AlH(N(CH3)2)2 adsorbed on Al-terminated Ni2Al3(10-11) was studied in rev-vdW-DF2, where its ΔZPE_ads equals 0.05 eV, its adsorption-induced work function change at a coverage of one adsorbate per 1.21 nm² equals -0.34 eV and its wavenumber of the stiffest harmonic adsorbate mode equals 3011 1/cm. Within rev-vdW-DF2, the NO adsorbate on the Si termination of HfSi(210) (axis convention b < c < a) is found to have a ΔZPE_ads of 0.06 eV, a net adsorbate charge (Bader partitioning of the electron density) of -1.82 e, an adsorption-induced work function change at a coverage of one adsorbate per 1.07 nm² of 0.44 eV and a wavenumber of the stiffest harmonic adsorbate mode of 873 1/cm. CHCNH2 on the Co/Si-terminated (110) surface of CoSi2 was studied in rev-vdW-DF2, where its ΔZPE_ads equals 0.11 eV, its net adsorbate charge (Bader partitioning of the electron density) equals -1.31 e, its adsorption-induced work function change at a coverage of one adsorbate per 1.21 nm² equals -0.62 eV and its wavenumber of the stiffest harmonic adsorbate mode equals 3524 1/cm. Al(CH3CH(CH2)CH3)2(dmap) adsorbed on Al/Cu-terminated η2-CuAl(001) (axes b < c < a) (dmap: 1-dimethylamino-2-propoxide) was studied in rev-vdW-DF2, where its ΔZPE_ads equals 0 eV, its net adsorbate charge (Bader partitioning of the electron density) equals -0.46 e, its adsorption-induced work function change at a coverage of one adsorbate per 1.48 nm² equals -0.83 eV and its wavenumber of the stiffest harmonic adsorbate mode equals 3051 1/cm.